{"formula": "δ′-niobium mononitride", "case": "P = 1.5 GPa, initial structure type NiAs", "xc": "rSCAN", "remark": "doubtful: it includes the strain energy of another functional's geometry", "ΔH relative to P63/mmc [meV atom⁻¹]": -35.92}